ScTiNb in P4/nmm by r2SCAN meta-GGA -> magnitude of CQ(Ti) 9.77 MHz, frequency of the uppermost Ti NQR line 2.08 MHz, main component Vzz of the EFG tensor at Nb 2.74 ×10²¹ V/m², quadrupole asymmetry parameter for niobium 0.13, magnitude of CQ(Nb) 21.2 MHz, frequency of the uppermost Nb NQR line 3.52 MHz
RbCoMoCl6 in C2 by r²SCAN+U+rVV10 -> magnitude of CQ(Co) 84.3 MHz, frequency of the uppermost Co NQR line 18.1 MHz, main component Vzz of the EFG tensor at Mo 0.74 ×10²¹ V/m², quadrupole asymmetry parameter for molybdenum 0.29, magnitude of CQ(Mo) 0.394 MHz, frequency of the uppermost Mo NQR line 0.116 MHz
Rb₂CuAgH₄ in Fddd by r2SCAN meta-GGA -> magnitude of CQ(H) 0.027 MHz, frequency of the uppermost H NQR line 0.026 MHz
RbZn₂InCl₆ in C2/c by r²SCAN+rVV10 -> magnitude of CQ(Zn) 12.4 MHz, frequency of the uppermost Zn NQR line 3.60 MHz, main component Vzz of the EFG tensor at In -6.12 ×10²¹ V/m², quadrupole asymmetry parameter for indium 0.48, magnitude of CQ(In) 114 MHz, frequency of the uppermost In NQR line 18.7 MHz